r2SCAN meta-GGA gives C segregant at the N-terminated Rh(111)/TiN(111) coincidence interface (most favourable interstitial site, a single solute atom per 1.00 nm², 16:13 in-plane cell ratio, misoriented by 13.9°, TiN strained -0.4%/-0.4%) (remark: not checked against measurements; an idealized interface, with no sites tried inside the TiN) a ΔE_seg from a bulk Rh interstitial site (negative = attractive) of -0.14 eV.
r2SCAN+rVV10 predicts that a Pca2_1 Hf₀.₅Zr₀.₅O₂ (011) slab in vacuum (8 cation layers) (1×2 slab, polar along c, layer-by-layer Hf/Zr ordering, each 75 Å² cell carrying 1 added OH⁻ on its positive face and as many H⁺ on its negative face) (remark: not checked against measurements) has a mean cation q_Bader (cation layer 7 from the +P face) of 2.65 e and a mean cation q_Bader (cation layer 8 from the +P face) of 2.61 e.
rev-vdW-DF2 gives AlCl3 adsorbed on bare Ni(111) (coverage 1.20 per nm², reacted: split into AlCl2 (on Ni) and Cl (on Ni), 1 Al-Cl bond opened) (remark: the same calculation in r2SCAN+rVV10 missed its lab check; counts from the monomer, though the vapour can be largely dimers; other products may be lower) a reactive chemisorption energy, gas-phase reference (negative = exothermic) of -2.05 eV.
r2SCAN ΔSCF on r2SCAN+rVV10 geometries predicts that a surface O atom (bonded to 4 Al; level with the adsorbate-free surface's top heavy atom) beside reacted NF3 (split into NO (with O from the slab, with no bond to the surface) and 3 × F (on Al)) on pristine (0001) facet of α-phase Al₂O₃ (adsorbed at a surface density of 0.73 × 10¹⁴ per cm²) (remark: its lab check passed, but had no case like this; other products may be lower) has an O 1s BE (vs. E_vac of the adsorbate-free surface, one-point calibration to experiment) of 536.69 eV, an O 1s CLS relative to the substrate component of 1.35 eV, an initial-state term of ΔEB(O 1s) relative to the substrate line of 0.99 eV and an O 1s XPS shift due to final-state effects, measured from the substrate's own peak of 0.36 eV.
DD-r2SCAN gives Se on Si's site next to Se on Si's site in diamond cubic Si (space group Fd-3m) (net spin 0 μB at charge +2 and 1 μB at charge +1) (remark: such values missed their lab check) a spectral width of the emission at T = 0 K (e⁻ capture, initial q = +2) of 0.06 eV and an emission FWHM at 0 K for hole capture in charge state +1 of 0.06 eV.
r2SCAN+rVV10 gives wz-ZnO:Na,Al with 8.33% Na and 8.33% Al as percentages of all cation sites (zero external stress, random alloy modelled by one Zn₄₀Na₄Al₄O₄₈ SQS) an effective coordination number (ECN) of O of 3.7 and a mean O bond length of 1.944 angstrom.
RPBE//rev-vdW-DF2 predicts that tmeda adsorbed on Si-terminated CoSi2(111) precovered with 2.7 Co per nm² (1.12 nm² cell, tmeda: tetramethylethylenediamine) (remark: the same calculation in rev-vdW-DF2 missed its lab check on clean surfaces) has an adsorbate binding energy (negative = attractive) of -0.62 eV and a shift in adsorption energy vs. the clean surface (positive if weaker) of -0.67 eV.
scalar-relativistic r2SCAN gives a two-atom system of uncharged Al and I in free space (lowest-lying state found, rV(r)/(Z_1Z_2) in atomic units) (remark: not checked against measurements) a screening function φ(2 Å) of -0.000270 and a screening function φ(2.2 Å) of -0.000701.
r2SCAN+rVV10 gives Si:HfO₂, monoclinic P21/c, with Si on 3.12% of cation sites and uncompensated V_O on 3.12% of O sites (zero external stress, random alloy modelled by one Hf₃₁SiO₆₂ SQS) an effective coordination number (ECN) of Si of 2.0, a mean Si bond length of 1.748 angstrom, an effective coordination number (ECN) of Hf of 6.6, a mean Hf bond length of 2.120 angstrom, an effective coordination number (ECN) of O of 3.4 and a mean O bond length of 2.113 angstrom.
r2SCAN-D4//ωB97X-D3(BJ) gives the removal of OH from gaseous HfF₃(OH) to leave HfF₃ (remark: not checked against measurements) a bond cleavage energy at 0 K of 5.65 eV.
PBEsol on HSE06 geometries predicts that a vacancy–H defect pair (V_Hf–Hᵢ) in HfSiO₄ (hafnium orthosilicate) (space group I4₁/amd) (charge 0, spin 1/2, about C1 symmetry, nucleus: Si with 4 O at 1.60 to 1.70 Å, 1.7 Å from the atom with the most spin) (remark: this charge is never the stable one) has a spin density integrated over the atom's Voronoi cell of -0.006 electrons.
r2SCAN+rVV10 predicts that a Pca2_1 HfO₂ (110) slab in vacuum (8 cation layers) (polar c axis, 1×2 supercell, clean surfaces) (remark: not checked against measurements) has an average bond length of 2-fold coordinated surface O of 2.00 angstrom, an average Bader charge of surface O_2c of -1.26 e, an average bond length of 3-fold coordinated surface O of 2.10 angstrom and an average Bader charge of surface O_3c of -1.31 e.
r2SCAN+rVV10 gives a supported Ag_6 cluster on bare GaN(101̄0) (lowest-energy 3D or upright configuration) a closest Ag···Ag contact within the cluster of 2.58 angstrom, a distance to the nearest surface N atom of 2.17 angstrom, an overall charge state of the cluster from Bader charge analysis of 0.34 e, a Hirshfeld net spin population N↑ − N↓ of the cluster of 0.0 μ_B and a cluster–support adhesion energy, E_adh (gas-phase cluster fixed in the adsorbed geometry as reference, positive for binding) of 6.07 eV.
r2SCAN+rVV10 on rescaled r2SCAN geometries gives H at a vacancy trap on the Si sublattice of NiSi (nickel monosilicide) (space group Pnma) (H adjacent to 3 Ni) (remark: not checked against measurements) a vacancy trapping energy of interstitial hydrogen neglecting zero-point energy (positive when trapping is favorable) of 1.31 eV and an Eb(H–vacancy) for interstitial H (positive = bound, incl. r²SCAN ZPE) of 1.31 eV.
r2SCAN meta-GGA gives a Ga atom (neighbours O at 1.80, 1.83 and 1.84 Å; nearest metal Ga at 2.60 Å; 1.94 Å from the defect) at an O vacancy (charge +1; the missing O was bonded to 3 Ga; nearest metals Ga at 1.6 Å, Ga at 1.9 Å, Ga at 2.7 Å, Zn at 3.2 Å and Zn at 3.2 Å) in amorphous Ga-Zn oxide (Ga:Zn = 1:1) (remark: not checked against measurements; a learned potential made the glass; this method's Ga and In couplings were 30 to 70% too small in two measured radicals; the isotropic part lacks core polarization; this form is never the stable one in HSE06) an isotropic ⁶⁹Ga hyperfine interaction A_iso of 690 MHz, a ⁶⁹Ga hyperfine tensor eigenvalue closest to zero of 632 MHz, a ⁶⁹Ga hyperfine coupling Ayy (intermediate-magnitude principal value) of 633 MHz and a ⁶⁹Ga hyperfine principal value (largest in magnitude) of 805 MHz.
optB88-vdW//rev-vdW-DF2 predicts that Ta((CH3)3CNH2)N adsorbed on N-terminated ε-TaN(10-11) (remark: the same calculation in rev-vdW-DF2 missed its lab check) has an E_f (vs. Ta(s), CH₄(g), NH₃(g), H₂(g)) of 0.12 eV.
ωB97X-D3(BJ) gives gaseous Zn(NEtMe)⁻ (singlet, anion of: (ethylmethylamido)zinc) a q_Hirshfeld(Zn) of -0.37 e and a NMeEt ligand charge (Hirshfeld) of -0.63 e.
ωB97X-D3(BJ) predicts that gaseous HfCpCl2 has a molecular dipole moment of 3.55 D.
HSE06 (partly with r2SCAN force constants) + T-matrix and Boltzmann transport gives In-site Sb (Sb_In) in zinc-blende indium(III) phosphide (space group F4̄3m) (charge-neutral) (remark: the same calculation in r2SCAN missed its lab check; from a small supercell, whose images affect the defect strongly; the force constants are rough) a defect density required to reduce the lattice thermal conductivity by 10% at 300 K of 3e+17 per cm³ and a defect density required to reduce the lattice thermal conductivity by 50% at 300 K of 1.1e+19 per cm³.
B2GP-PLYP-D3(BJ)//ωB97X-D3(BJ) gives the gas-phase dissociative ionization e⁻ + CuMe2 → CuMe⁺ + CH3 + 2 e⁻ (remark: not checked against measurements; the double hybrid and the other functionals disagree) a thermochemical threshold at 0 K of 9.10 eV.
r2SCAN on HSE06 geometries predicts that a P–vacancy defect pair (P_Si–V_Si) in 4H-silicon carbide (space group P6₃mc) (4H polytype, charge 0, spin 3/2, on the hexagonal site of Si and the quasi-cubic site of Si, about Cs symmetry, nucleus: C with 3 Si at 1.84 Å, 3.38 Å from the atom with the most spin, mean of 2 alike) has a spin density integrated over the atom's Voronoi cell of 0.650 electrons.
r2SCAN-D4/SMD//B3LYP-D4 predicts that the aqueous cleavage of the Ge-H bond of GeH(SiH3)F-H (a cluster model of SiGe) by OH⁻ (3 further explicit waters, etchant at 1 mol/L, associative path) (remark: this method missed its lab check; no saddle was found, so a constrained structure stands in for it; in ωB97M-V/SMD it lies below a neighboring minimum, so is no barrier from that side) has a Gibbs energy at 25 °C of the second transition state, where the germanium–hydrogen bond breaks, referenced to infinitely separated reactants of 78.7 kJ/mol.
PBEsol ΔSCF on r2SCAN+rVV10 geometries gives a Ga atom (in C4H10Ga; bonded to 2 C, and to 3 Ru of the surface) of reacted GaEt3 (split into C4H10Ga (on Ru) and C2H5 (on Ru)) on Ru(0001), with a quarter layer of O in hcp hollows (2×2) (coverage 0.99 per nm²) (remark: its lab check passed, but had no case like this; its calibration, in a metal, may not carry over; other products may be lower) a Ga 2p3/2 core-level binding energy relative to EF (calibrated against one experimental peak) of 1115.89 eV.
PBEsol on r2SCAN+rVV10 geometries gives the 180° domain wall on (11-20) in wurtzite Ga0.500Sc0.500N (the armchair inversion boundary, one random arrangement of 240 sites) (remark: not checked against measurements) an EDW of 170 mJ/m² and an average domain wall migration barrier per unit area for a one-step advance of a flat wall of 95 mJ/m².